Task: estimate the r²SCAN+SOC result for the (110) facet of PaO₂ [Fm3̄m] (5.7 Å thick film).
Answer: computed bandgap 0.00 eV

Task: estimate the HSE06 result for the (110) facet of Ru₄VSc₃ [P4/mmm] (8.8 Å thick film).
Answer: computed bandgap 0.00 eV